Calculated properties

| compound | space group | case | method | result |
|---|---|---|---|---|
| Ti<sub>3</sub>ZnN(100) slab | Pm-3m, no. 221 | slab: large | r²SCAN | energy of hydrogen adsorption with the regularized-restored SCAN (r²SCAN) functional -0.925 eV |
| Ta2Ge | I4/mcm | (112) surface, slab: large | r²SCAN | energy of hydrogen adsorption with the regularized-restored SCAN (r²SCAN) functional -1.34 eV; energy of sulfur adsorption with the regularized-restored SCAN (r²SCAN) functional -3.01 eV; r²SCAN adsorption energy difference ΔE_H* − ΔE_S* 1.67 eV |
| 413 MAX phase AlTi<sub>4</sub>N<sub>3</sub>(10-10) slab | - | - | r²SCAN | energy of hydrogen adsorption with the regularized-restored SCAN (r²SCAN) functional -0.82 eV; energy of nitrogen adsorption with the regularized-restored SCAN (r²SCAN) functional -2.06 eV; r²SCAN adsorption energy difference ΔE_H* − ΔE_N* 1.244 eV |
| Pt<sub>2</sub>Sb<sub>3</sub>Te(0001) slab | P-3m1, no. 164 | - | r²SCAN | energy of hydrogen adsorption with the regularized-restored SCAN (r²SCAN) functional 0.27 eV; energy of oxygen adsorption with the regularized-restored SCAN (r²SCAN) functional 1.46 eV; r²SCAN adsorption energy difference ΔE_H* − ΔE_O* -1.19 eV |